First-principles data

crystal & symmetry & case & theory & total magnetic moment per cell [μ_B] & maximum site-projected spin moment [μ_B] \\
\hline
beta-MgCl2 & P-3m1 & Ag substituting for Mg, 1 in 9 & PBE+D3(BJ) & 1 & 0.335 \\
HfZrO4 & Pc & neutral Hf vacancy, 24-atom cell & r2SCAN & 4 & 0.734 \\